crystal, symmetry, method, result
monoclinic HfPuCl6, "C2/m, monoclinic", r2SCAN+rVV10, average Pu Bader charge 1.80 e; average Hf Bader charge 2.35 e; average Cl Bader charge -0.69 e
rhombohedral InCuRh2Sc4, "R-3m, rhombohedral", r2SCAN, average Sc Bader charge 1.53 e; average Rh Bader charge -1.98 e; average Cu Bader charge -1.15 e; average In Bader charge -1.01 e
orthorhombic Pb7Y2Ce, "Cmmm, orthorhombic", r2SCAN, average Ce Bader charge 1.33 e; average Y Bader charge 1.53 e; average Pb Bader charge -0.63 e
monoclinic IrAgTe4, "P2/m, monoclinic", r2SCAN+rVV10, average Ag Bader charge 0.09 e; average Ir Bader charge -0.36 e; average Te Bader charge 0.07 e
orthorhombic BaSi2O5, "Pnma, orthorhombic", r2SCAN, average Ba Bader charge 1.68 e; average Si Bader charge 3.32 e; average O Bader charge -1.66 e
Ca3AgBi3, C2/m, r2SCAN+rVV10, average Ca Bader charge 1.38 e; average Ag Bader charge -0.44 e; average Bi Bader charge -1.23 e
tetragonal Zn4IrNi15, "P4/mmm, tetragonal", r2SCAN, average Ni Bader charge -0.05 e; average Ir Bader charge -0.50 e; average Zn Bader charge 0.31 e
monoclinic C4H10CdN6OS2, "P2/c, monoclinic", r2SCAN+rVV10, average Cd Bader charge 1.06 e; average C Bader charge 0.94 e; average O Bader charge -1.24 e; average N Bader charge -1.37 e; average H Bader charge 0.51 e; average S Bader charge -0.25 e
AgCoSe2, R3m, r2SCAN, average Ag Bader charge 0.33 e; average Co Bader charge 0.62 e; average Se Bader charge -0.47 e
hexagonal YbCN3H3, "P63/m, hexagonal", r2SCAN, average Yb Bader charge 1.64 e; average C Bader charge 1.55 e; average N Bader charge -1.38 e; average H Bader charge 0.31 e
monoclinic Y6AsTe5, "C2/m, monoclinic", r2SCAN+rVV10, average Y Bader charge 1.65 e; average As Bader charge -2.27 e; average Te Bader charge -1.52 e
monoclinic K5AtO6, "C2/m, monoclinic", r2SCAN, average K Bader charge 0.83 e; average At Bader charge 3.21 e; average O Bader charge -1.23 e
orthorhombic InBaGe2, "Pnma, orthorhombic", r2SCAN, average Ba Bader charge 1.23 e; average In Bader charge 0.15 e; average Ge Bader charge -0.69 e
hexagonal Ru2Tm, "P63/mmc, hexagonal", r2SCAN, average Tm Bader charge 1.54 e; average Ru Bader charge -0.77 e
tetragonal AlZn3Ag4La2, "P-4m2, tetragonal", r2SCAN, average La Bader charge 1.56 e; average Ag Bader charge -0.93 e; average Zn Bader charge -0.10 e; average Al Bader charge 0.91 e
tetragonal AlCu2MgLa, "I-4m2, tetragonal", r2SCAN, average La Bader charge 1.46 e; average Mg Bader charge 1.44 e; average Cu Bader charge -1.56 e; average Al Bader charge 0.23 e
hexagonal SnNi5Pr, "P63/mmc, hexagonal", r2SCAN, average Pr Bader charge 1.47 e; average Ni Bader charge -0.32 e; average Sn Bader charge 0.13 e
monoclinic ReCaN3, "C2/c, monoclinic", r2SCAN, average Ca Bader charge 1.58 e; average Re Bader charge 2.34 e; average N Bader charge -1.31 e
Ba3Pd3Ga, C2/m, r2SCAN, average Ba Bader charge 1.15 e; average Pd Bader charge -1.14 e; average Ga Bader charge -0.05 e
monoclinic MoV2Te5Se, "Cm, monoclinic", r2SCAN+rVV10, average V Bader charge 1.14 e; average Mo Bader charge 0.80 e; average Te Bader charge -0.46 e; average Se Bader charge -0.76 e
tetragonal In2Ni4Ca, "I4/mcm, tetragonal", r2SCAN, average Ca Bader charge 1.38 e; average Ni Bader charge -0.42 e; average In Bader charge 0.15 e
tetragonal Mn4CrV5, "P4/mmm, tetragonal", r2SCAN, average V Bader charge 0.59 e; average Cr Bader charge -0.40 e; average Mn Bader charge -0.63 e
Pd4PtCu3, Immm, r2SCAN, average Pd Bader charge -0.09 e; average Pt Bader charge -0.38 e; average Cu Bader charge 0.25 e
cubic Ga16Ru7Sc6, "Fm-3m, cubic", r2SCAN, average Sc Bader charge 1.51 e; average Ru Bader charge -1.17 e; average Ga Bader charge -0.05 e
trigonal AgKSeO4, "P31c, trigonal", r2SCAN, average K Bader charge 0.90 e; average Ag Bader charge 0.70 e; average Se Bader charge 2.91 e; average O Bader charge -1.13 e
trigonal TcCs2F6, "P-3m1, trigonal", r2SCAN, average Cs Bader charge 0.94 e; average Tc Bader charge 2.39 e; average F Bader charge -0.71 e
C17H13NO, P-1, r2SCAN+rVV10, average C Bader charge 0.08 e; average H Bader charge 0.09 e; average O Bader charge -1.26 e; average N Bader charge -1.36 e
trigonal Au3KS2, "P-3m1, trigonal", r2SCAN+rVV10, average K Bader charge 0.86 e; average Au Bader charge 0.04 e; average S Bader charge -0.49 e
orthorhombic BiMg4SbN, "Cmcm, orthorhombic", r2SCAN, average Mg Bader charge 1.63 e; average Bi Bader charge -1.92 e; average Sb Bader charge -2.05 e; average N Bader charge -2.54 e
monoclinic Pb2Br3F, "C2/m, monoclinic", r2SCAN+rVV10, average Pb Bader charge 1.30 e; average Br Bader charge -0.59 e; average F Bader charge -0.82 e
cubic Co3MnC, "Pm-3m, cubic", r2SCAN, average Mn Bader charge 0.68 e; average Co Bader charge 0.18 e; average C Bader charge -1.21 e
HP-Bi2O3, P31c, r2SCAN, average Bi Bader charge 1.87 e; average O Bader charge -1.25 e